Simulation summary

| crystal | space group | system | method | remark | result |
|---|---|---|---|---|---|
| AgIn4Ni3 | Im-3m | - | AM05 | doubtful | density of states within about 0.4 eV of the Fermi energy 0.453 states/eV per atom |
| Co11Hf9 | I4/m | - | HISS | doubtful: the run may have ended in a false, metastable or unconverged electronic or spin state | density of states within about 0.4 eV of the Fermi energy 0.284 states/eV per atom |
| C18H8N4Te2 | C2/m | at 1 GPa | HSE06+D3(BJ) | - | density of states within about 0.4 eV of the Fermi energy 0.062 states/eV per atom |
| In4Sn4Bi3Sb | P-43m | at 2 GPa | LDA | doubtful | density of states within about 0.4 eV of the Fermi energy 0.312 states/eV per atom |
| Ag2CoAu9 | C2/m | - | HISS | - | density of states within about 0.4 eV of the Fermi energy 0.216 states/eV per atom; spin polarization near the Fermi level -3.24 %; largest on-site spin moment 2.042 Bohr magnetons |
| FeIr4 | C2/m | under biaxial strain of -2% in the (001) plane | r2SCAN | - | density of states within about 0.4 eV of the Fermi energy 0.736 states/eV per atom; largest on-site spin moment 3.005 Bohr magnetons |
| AuGaSc | P-6m2 | - | AM05 | - | density of states within about 0.4 eV of the Fermi energy 0.519 states/eV per atom |
| Ag12FeIn3 | P4/mmm | - | r2SCAN | - | density of states within about 0.4 eV of the Fermi energy 0.388 states/eV per atom; spin polarization near the Fermi level -25.01 %; largest on-site spin moment 3.213 Bohr magnetons |